First-principles data

A Sc substitutional on Hf paired with an O-site vacancy in monoclinic hafnium oxide (space group P21/c) (charge +2, spin 1/2, on the O site with 3 Hf at a mean 2.08 Å, about C1 symmetry, nucleus: O with 3 Hf at 2.04 to 2.19 Å, 2.56 Å from the atom with the most spin) was studied in HSE06, where its principal ¹⁷O hyperfine value (smallest in size) equals -2.53 MHz, its principal ¹⁷O hyperfine value (middle in size) equals -3.09 MHz, its principal ¹⁷O hyperfine value (largest in size) equals -53.5 MHz and its core-polarization part of the isotropic ¹⁷O hyperfine coupling equals 14.3 MHz.